Computed values

Sc4As3S in Cmmm, no. 65 / PBEsol / square-wire resistivity ρ (w = 8 nm, T = 300 K): 30.0 μΩ-cm
Pd9HfLa2 in P4/mmm, no. 123 / r2SCAN / mean atomic volume: 17.6 A^3/atom